Calculated properties

Crystal; Symmetry; Functional; Result; experiment
orthorhombic AcNi4Pb; Cmmm; r2SCAN; net magnetization 0.0 Bohr magnetons per atom; -
orthorhombic CaO6Ru2Y; Imm2; r2SCAN; net magnetization 0.3 Bohr magnetons per atom; -
monoclinic Fe4O5; C2/m; r2SCAN+U; "μ0M 0.00 T; ferromagnetic stabilization energy relative to the lowest competing magnetic order -126 meV per magnetic atom"; -
cubic perovskite CaCoH3; -; r2SCAN; ΔEf -0.5 eV/atom; -
tetragonal ordered LiBr0.5Cl0.5; P-4m2; PBE; theoretical electronic band gap 5.2 eV; -
K2NaAu3Bi2; R3m; r2SCAN+rVV10; ΔEf -0.4 eV/atom; -
corderoite (Cl2Hg3S2); -; HSE06; theoretical direct band gap 3.15 eV; optical gap = 3.2 eV
MnMo2O7; C2/m; r2SCAN+U; "max. atomic moment 4.13 μ_B; μ0M 0.00 T; ferromagnetic stabilization energy relative to the lowest competing magnetic order -1 meV per magnetic atom"; -
Ag6Mg2Ni3O8; P2/m; r2SCAN; ΔEf -1.1 eV/atom; -
monoclinic EuNaO6Ti2; Cm; r2SCAN; cell volume per atom 11 A^3/atom; -
orthorhombic La2OS4Sn; Pbam; r2SCAN; ΔEf -2.0 eV/atom; -
trigonal Br2In2SrTe2; P3m1; r2SCAN+rVV10; net magnetization 0.0 Bohr magnetons per atom; -